Simulation summary

[DFT-HSE06] RhPb2 (space group I4/mcm), on the lattice of RhSn2: lowest zone-centre optic mode frequency (negative when imaginary) = 85.17 1/cm
[PET-OMAD-S (machine-learned potential)] W2TaMo3 (space group Cmm2): volume per atom = 16 Å^3/atom
[DFT-PBEsol] trigonal ordered Hg0.5Zn0.5S (space group P3m1): Θ_D (elastic) = 226.4 K
[WC] cubic LiScIrAs (space group F-43m): volume per atom = 15 Å^3/atom